Calculated properties

HfO8Ti2Zr (Pm, monoclinic) | PBE | volume: 19 Å³ per atom
MoO9W2 (Cmmm, orthorhombic) | PET-OMat-S (machine-learned potential) | volume: 16 Å³ per atom